Calculated properties

1. vacancy-compensated La-doped Pca2₁ HfO₂, La on 12.5% of cation sites and vacancies on 3.12% of O sites, (111) layer strained biaxially by 0%, random alloy modelled by a single Hf₂₈La₄O₆₂ SQS, no domain walls, long axis as 1 and polarization direction as 3, fluorite taken as the nonpolar reference: LDA (remark: not checked against measurements; the polar phase is strongly distorted) piezoelectric constant e33 -0.22 C/m², piezoelectric constant e31 -0.42 C/m², piezoelectric constant e32 -0.92 C/m², piezoelectric constant e15 0.25 C/m², piezoelectric constant e24 0.77 C/m²
2. polar o-phase of HfO₂ (Pca2₁), (111) film, +1% biaxial strain, single domain, axis 1 = long axis, axis 3 ∥ P (fluorite reference): LDA (remark: not checked against measurements) piezoelectric constant e33 -1.37 C/m², piezoelectric constant e31 -1.49 C/m², piezoelectric constant e32 -1.38 C/m², piezoelectric constant e15 -0.22 C/m², piezoelectric constant e24 0.71 C/m²
3. vacancy-compensated Dy-doped Pca2₁ HfO₂, Dy on 6.25% of cation sites and vacancies on 1.56% of O sites, zero stress, single Hf₃₀Dy₂O₆₃ SQS, single domain, axis 1 ∥ long axis, axis 3 ∥ P (fluorite reference): HSE06 (remark: not checked against measurements) piezoelectric constant e33 -1.23 C/m², piezoelectric constant e31 -1.65 C/m², piezoelectric constant e32 -1.36 C/m², piezoelectric constant e15 -0.27 C/m², piezoelectric constant e24 0.51 C/m²
4. polar orthorhombic (Pca21) HfO2 with Sc on 6.25% of the cation sites and compensating vacancies on 1.56% of the O sites, (111) film at +1% biaxial strain, one quasi-random Hf30Sc2O63 cell, single domain, axis 1 the long one and 3 along the polarization as counted from fluorite: PBEsol (remark: not checked against measurements) piezoelectric constant e33 -1.09 C/m², piezoelectric constant e31 -1.68 C/m², piezoelectric constant e32 -1.36 C/m², piezoelectric constant e15 -0.26 C/m², piezoelectric constant e24 0.66 C/m²
5. wurtzite AlN with Sc on 25% of the cation sites, (0001) film at 0% biaxial strain, one quasi-random Al36Sc12N48 cell, single domain: PBEsol (remark: not checked against measurements) piezoelectric constant e33 2.37 C/m², piezoelectric constant e31 -0.75 C/m², piezoelectric constant e15 -0.28 C/m², piezoelectric constant e31,f of a clamped film -2.10 C/m²
6. polar orthorhombic (Pca21) Hf0.5Zr0.5O2, (011) film at -3% biaxial strain, one quasi-random Hf16Zr16O64 cell, single domain, axis 1 the long one and 3 along the polarization as counted from fluorite: r2SCAN (remark: not checked against measurements) piezoelectric constant e33 -1.52 C/m², piezoelectric constant e31 -0.84 C/m², piezoelectric constant e32 -1.37 C/m², piezoelectric constant e15 0.04 C/m², piezoelectric constant e24 1.02 C/m²
7. Hf₀.₅Zr₀.₅O₂ in the polar orthorhombic Pca2_1 structure with Mo replacing 12.5% of the cations and 6.25% of the cation sites left empty for charge compensation, zero stress, single Zr₁₄Hf₁₂Mo₄O₆₄ SQS, single domain, axis 1 ∥ long axis, axis 3 ∥ P (fluorite reference): r2SCAN (remark: not checked against measurements; the polar phase is strongly distorted; functionals disagree widely) piezoelectric constant e33 -1.26 C/m²
8. wurtzite Al₀.₇₅Sc₀.₂₅N containing 8.33 at.% lanthanum relative to total cations, zero stress, single Al₃₂Sc₁₂La₄N₄₈ SQS, monodomain state: PBEsol (remark: not checked against measurements) piezoelectric constant e33 2.44 C/m², piezoelectric constant e31 -0.67 C/m², piezoelectric constant e15 -0.44 C/m², piezoelectric constant e31,f of a clamped film -2.02 C/m²
9. Ca-Si co-doped wurtzite GaN with 16.7% Ca and 16.7% Si on the cation sites, (0001) monodomain film, in-plane biaxial strain -2%, a single quasi-random Ga₃₂Ca₈Si₈N₄₈ configuration: r2SCAN (remark: not checked against measurements; functionals disagree widely) piezoelectric constant e33 0.19 C/m²
10. wurtzite AlN with Ga on 8.33% of the cation sites and Lu on 8.33% of the cation sites, stress-free, one quasi-random Al40Ga4Lu4N48 cell, single domain: HSE06 (remark: not checked against measurements) piezoelectric constant e33 1.57 C/m², piezoelectric constant e31 -0.59 C/m², piezoelectric constant e15 -0.33 C/m², piezoelectric constant e31,f of a clamped film -1.14 C/m²
11. Sr-Zr co-doped wurtzite GaN with 4.17% Sr and 4.17% Zr on the cation sites, zero stress, single Ga₄₄Sr₂Zr₂N₄₈ SQS, monodomain state: r2SCAN (remark: not checked against measurements) piezoelectric constant e33 0.91 C/m², piezoelectric constant e31 -0.41 C/m², piezoelectric constant e15 -0.30 C/m², piezoelectric constant e31,f of a clamped film -0.69 C/m²
12. wurtzite AlN with Zn on 12.5% of the cation sites and W on 4.17% of the cation sites, stress-free, one quasi-random Al40Zn6W2N48 cell, single domain: PBEsol (remark: not checked against measurements) piezoelectric constant e33 1.66 C/m², piezoelectric constant e31 -0.61 C/m², piezoelectric constant e15 -0.31 C/m², piezoelectric constant e31,f of a clamped film -1.21 C/m²
13. polar orthorhombic (Pca21) HfO₂ with Ce on 3.12% of the cation sites, zero stress, single Hf₃₁CeO₆₄ SQS, single domain, axis 1 ∥ long axis, axis 3 ∥ P (fluorite reference): LDA (remark: not checked against measurements) piezoelectric constant e33 -1.53 C/m², piezoelectric constant e31 -1.25 C/m², piezoelectric constant e32 -1.37 C/m², piezoelectric constant e15 -0.14 C/m², piezoelectric constant e24 0.71 C/m²
14. Hf₀.₅Zr₀.₅O₂ in the polar orthorhombic Pca2_1 structure with Gd replacing 3.12% and Ga replacing 3.12% of the cations, charge-balanced by vacancies on 1.56% of the O sites, zero stress, single Hf₁₅Zr₁₅GdGaO₆₃ SQS, single domain, axis 1 ∥ long axis, axis 3 ∥ P (fluorite reference): r2SCAN (remark: not checked against measurements) piezoelectric constant e33 -1.14 C/m², piezoelectric constant e31 -1.57 C/m², piezoelectric constant e32 -1.47 C/m², piezoelectric constant e15 -0.20 C/m², piezoelectric constant e24 0.75 C/m²
15. wurtzite Al₀.₆₇Sc₀.₃₃N containing 16.7 at.% boron relative to total cations, (0001) monodomain film, in-plane biaxial strain -3%, a single quasi-random Al₂₄Sc₁₆B₈N₄₈ configuration: PBEsol (remark: not checked against measurements) piezoelectric constant e33 1.48 C/m², piezoelectric constant e31 -0.85 C/m², piezoelectric constant e15 -0.42 C/m², piezoelectric constant e31,f of a clamped film -1.64 C/m²
16. wurtzite AlN alloyed with Hf at 8.33% of the metal sites and C at 8.33% of the non-metal sites, zero stress, single Al₄₄Hf₄C₄N₄₄ SQS, monodomain state: PBEsol (remark: not checked against measurements) piezoelectric constant e33 2.26 C/m², piezoelectric constant e31 -0.74 C/m², piezoelectric constant e15 -0.27 C/m², piezoelectric constant e31,f of a clamped film -1.52 C/m²
17. B4 Ga₀.₇₅Sc₀.₂₅N with 4.17% cation deficiency and 4.17% nitrogen deficiency in the form of charge-compensating vacancies, zero stress, single Ga₃₄Sc₁₂N₄₆ SQS, monodomain state: r2SCAN (remark: not checked against measurements) piezoelectric constant e33 0.77 C/m², piezoelectric constant e31 -0.81 C/m², piezoelectric constant e15 -0.46 C/m², piezoelectric constant e31,f of a clamped film -1.08 C/m²
18. wurtzite AlN with Zn on 16.7% of the cation sites and Zr on 16.7% of the cation sites, (0001) film at 0% biaxial strain, one quasi-random Al32Zn8Zr8N48 cell, single domain: PBEsol (remark: not checked against measurements) piezoelectric constant e33 2.22 C/m², piezoelectric constant e31 -0.71 C/m², piezoelectric constant e15 -0.34 C/m², piezoelectric constant e31,f of a clamped film -1.83 C/m²
19. wurtzite-phase ZnS, stress-free, single domain: LDA (remark: not checked against measurements) piezoelectric constant e33 0.19 C/m², piezoelectric constant e31 -0.17 C/m², piezoelectric constant e15 -0.11 C/m², piezoelectric constant e31,f of a clamped film -0.23 C/m²
20. polar orthorhombic (Pca21) Hf₀.₅Zr₀.₅O₂ with Ti on 12.5% of the cation sites, (001) layer strained biaxially by +2%, random alloy modelled by a single Hf₁₄Zr₁₄Ti₄O₆₄ SQS, no domain walls, long axis as 1 and polarization direction as 3, fluorite taken as the nonpolar reference: LDA (remark: not checked against measurements) piezoelectric constant e33 -2.64 C/m², piezoelectric constant e31 -3.79 C/m², piezoelectric constant e32 -2.56 C/m², piezoelectric constant e15 -0.62 C/m², piezoelectric constant e24 0.56 C/m²
21. vacancy-compensated Y-doped Pca2₁ ZrO₂, Y on 6.25% of cation sites and vacancies on 1.56% of O sites, (111) layer strained biaxially by -3%, random alloy modelled by a single Zr₃₀Y₂O₆₃ SQS, no domain walls, long axis as 1 and polarization direction as 3, fluorite taken as the nonpolar reference: r2SCAN (remark: not checked against measurements) piezoelectric constant e33 -2.40 C/m², piezoelectric constant e31 -0.30 C/m², piezoelectric constant e32 -2.41 C/m², piezoelectric constant e15 0.04 C/m², piezoelectric constant e24 0.99 C/m²
22. wurtzite AlN with Er on 4.17% of the cation sites, stress-free, one quasi-random Al46Er2N48 cell, single domain: PBEsol (remark: not checked against measurements) piezoelectric constant e33 1.65 C/m², piezoelectric constant e31 -0.65 C/m², piezoelectric constant e15 -0.36 C/m², piezoelectric constant e31,f of a clamped film -1.22 C/m²
23. vacancy-compensated Sr-doped Pca2₁ ZrO₂, Sr on 3.12% of cation sites and vacancies on 1.56% of O sites, (111) layer strained biaxially by -1%, random alloy modelled by a single Zr₃₁SrO₆₃ SQS, no domain walls, long axis as 1 and polarization direction as 3, fluorite taken as the nonpolar reference: r2SCAN (remark: not checked against measurements) piezoelectric constant e33 -1.61 C/m², piezoelectric constant e31 -1.52 C/m², piezoelectric constant e32 -2.01 C/m², piezoelectric constant e15 -0.24 C/m², piezoelectric constant e24 0.67 C/m²
24. polar orthorhombic (Pca21) ZrO₂ with Y on 9.38% of the cation sites and V on 9.38% of the cation sites, zero stress, single Zr₂₆Y₃V₃O₆₄ SQS, single domain, axis 1 ∥ long axis, axis 3 ∥ P (fluorite reference): LDA (remark: not checked against measurements; functionals disagree widely) piezoelectric constant e33 -1.02 C/m²
25. wurtzite AlN with Ca on 8.33% of the cation sites and Ti on 8.33% of the cation sites, stress-free, one quasi-random Al40Ca4Ti4N48 cell, single domain: LDA (remark: not checked against measurements) piezoelectric constant e33 1.86 C/m², piezoelectric constant e31 -0.62 C/m², piezoelectric constant e15 -0.36 C/m², piezoelectric constant e31,f of a clamped film -1.43 C/m²
26. wurtzite AlN with B on 4.17% of the cation sites and Lu on 4.17% of the cation sites, stress-free, one quasi-random Al44B2Lu2N48 cell, single domain: HSE06 (remark: not checked against measurements) piezoelectric constant e33 1.55 C/m², piezoelectric constant e31 -0.59 C/m², piezoelectric constant e15 -0.30 C/m², piezoelectric constant e31,f of a clamped film -1.08 C/m²
27. Mg-Ta co-doped wurtzite AlN with 33.3% Mg and 16.7% Ta on the cation sites, zero stress, single Al₂₄Mg₁₆Ta₈N₄₈ SQS, monodomain state: PBEsol (remark: not checked against measurements; functionals disagree widely) piezoelectric constant e33 3.41 C/m²
28. wurtzite GaN containing 41.7 at.% scandium relative to total cations, (0001) monodomain film, in-plane biaxial strain +2%, a single quasi-random Ga₂₈Sc₂₀N₄₈ configuration: LDA (remark: not checked against measurements) piezoelectric constant e33 3.12 C/m², piezoelectric constant e31 -0.58 C/m², piezoelectric constant e15 -0.16 C/m², piezoelectric constant e31,f of a clamped film -3.32 C/m²
29. wurtzite AlN containing 8.33 at.% lanthanum relative to total cations, (0001) monodomain film, in-plane biaxial strain +1%, a single quasi-random Al₄₄La₄N₄₈ configuration: r2SCAN+rVV10 (remark: not checked against measurements) piezoelectric constant e33 1.70 C/m², piezoelectric constant e31 -0.53 C/m², piezoelectric constant e15 -0.37 C/m², piezoelectric constant e31,f of a clamped film -1.11 C/m²
30. wz-ZnO alloyed with S at an anion fraction of 4.17%, Zn₄₈O₄₆S₂ supercell, cell relaxed to zero stress, no domain walls: r2SCAN (remark: not checked against measurements) piezoelectric constant e33 1.23 C/m², piezoelectric constant e31 -0.61 C/m², piezoelectric constant e15 -0.48 C/m², piezoelectric constant e31,f of a clamped film -1.22 C/m²
31. Mg-Zr co-doped wurtzite AlN with 25% Mg and 25% Zr on the cation sites, zero stress, single Al₂₄Mg₁₂Zr₁₂N₄₈ SQS, monodomain state: r2SCAN+rVV10 (remark: not checked against measurements) piezoelectric constant e33 3.20 C/m², piezoelectric constant e31 -0.73 C/m², piezoelectric constant e15 -0.27 C/m², piezoelectric constant e31,f of a clamped film -3.19 C/m²
32. vacancy-compensated Al-doped Pca2₁ Hf₀.₅Zr₀.₅O₂, Al on 6.25% of cation sites and vacancies on 1.56% of O sites, (001) layer strained biaxially by -1%, random alloy modelled by a single Hf₁₅Zr₁₅Al₂O₆₃ SQS, no domain walls, long axis as 1 and polarization direction as 3, fluorite taken as the nonpolar reference: r2SCAN (remark: not checked against measurements) piezoelectric constant e33 -0.97 C/m², piezoelectric constant e31 -1.60 C/m², piezoelectric constant e32 -1.67 C/m², piezoelectric constant e15 -0.26 C/m², piezoelectric constant e24 1.01 C/m²